DFT results

When a Ga atom (bonded to 5 O; 3.22 Å from the defect) at interstitial H (charge -1; as a hydroxyl; nearest metals Ga at 2.6 Å, In at 2.7 Å, Ga at 2.8 Å, Ga at 3.1 Å and Ga at 3.2 Å) in amorphous indium gallium oxide with an atomic In:Ga ratio of 1:5 is calculated with DFT-r2SCAN (remark: not checked against measurements; a learned potential made the glass; metals trap two of the electrons, and in HSE06 such forms are almost never as stable as charge +1; includes a lasting rearrangement of the glass; without the cell's charged background, about 0.2 eV higher per unit of positive charge; with the core hole its sign may differ), the initial-state Ga 1s binding-energy shift (relative to its element's mean in the defect-free film) is -0.15 eV and the initial-state Ga 1s binding-energy shift (relative to the same atom without the defect) is -0.06 eV.
We ran DFT-r2SCAN on a Ga atom (bonded to 4 O; 3.60 Å from the defect) at interstitial H (charge +1; as a hydroxyl; nearest metals Ga at 2.3 Å, Zn at 2.6 Å, Zn at 2.6 Å, Ga at 3.1 Å and Zn at 3.1 Å) in amorphous gallium zinc oxide with an atomic Ga:Zn ratio of 2:1 (remark: not checked against measurements; a learned potential made the glass; without the cell's charged background, about 0.2 eV higher per unit of positive charge; with the core hole its sign may differ) and found that its initial-state Ga 1s binding-energy shift (relative to its element's mean in the defect-free film) is -0.15 eV and its initial-state Ga 1s binding-energy shift (relative to the same atom without the defect) is -0.10 eV.
When a Ga atom (bonded to 4 O; 3.75 Å from the defect) at interstitial H (charge -1; as a hydroxyl; nearest metals Ga at 2.4 Å, Zn at 2.5 Å, Ga at 2.8 Å, In at 2.8 Å and Zn at 3.0 Å) in amorphous In-Ga-Zn oxide (In:Ga:Zn = 1:4:1) is calculated with DFT-r2SCAN (remark: not checked against measurements; a learned potential made the glass; metals trap two of the electrons, and in HSE06 such forms are almost never as stable as charge +1; without the cell's charged background, about 0.2 eV higher per unit of positive charge; with the core hole its sign may differ), the initial-state Ga 1s binding-energy shift (relative to its element's mean in the defect-free film) is 0.17 eV and the initial-state Ga 1s binding-energy shift (relative to the same atom without the defect) is 0.01 eV.
When a Ga atom (bonded to 4 O; 3.29 Å from the defect) at an O vacancy holding two H (charge +2; as one H on metal and a hydroxyl; the missing O was bonded to 1 Ga and 3 Zn; nearest metals Ga at 1.6 Å, Zn at 2.1 Å, Zn at 2.1 Å, Zn at 2.6 Å and In at 3.4 Å) in amorphous InGaZnO_x (In/Ga/Zn molar ratio 1/3/6) is calculated with DFT-r2SCAN (remark: not checked against measurements; a learned potential made the glass; without the cell's charged background, about 0.2 eV higher per unit of positive charge; with the core hole its sign may differ), the initial-state Ga 1s binding-energy shift (relative to its element's mean in the defect-free film) is -0.24 eV and the initial-state Ga 1s binding-energy shift (relative to the same atom without the defect) is -0.16 eV.
When a Ga atom (bonded to 4 O; 3.07 Å from the defect) at interstitial H (charge +1; as a hydroxyl; nearest metals Ga at 2.3 Å, Ga at 2.5 Å, Zn at 2.6 Å, Ga at 2.6 Å and Zn at 3.1 Å) in amorphous Ga-Zn oxide (Ga:Zn = 5:1) is calculated with DFT-r2SCAN (remark: not checked against measurements; a learned potential made the glass; without the cell's charged background, about 0.2 eV higher per unit of positive charge; with the core hole its sign may differ), the initial-state Ga 1s binding-energy shift (relative to its element's mean in the defect-free film) is 0.26 eV and the initial-state Ga 1s binding-energy shift (relative to the same atom without the defect) is 0.10 eV.
When a Ga atom (bonded to 4 O; 3.26 Å from the defect) at an O vacancy holding two H (charge 0; as two H on metals; the missing O was bonded to 3 Ga; nearest metals Ga at 1.9 Å, Ga at 2.3 Å, Ga at 2.4 Å, Ga at 2.9 Å and Ga at 3.0 Å) in amorphous indium gallium oxide with an atomic In:Ga ratio of 1:2 is calculated with DFT-r2SCAN (remark: not checked against measurements; a learned potential made the glass; with the core hole its sign may differ), the initial-state Ga 1s binding-energy shift (relative to its element's mean in the defect-free film) is -0.20 eV and the initial-state Ga 1s binding-energy shift (relative to the same atom without the defect) is 0.06 eV.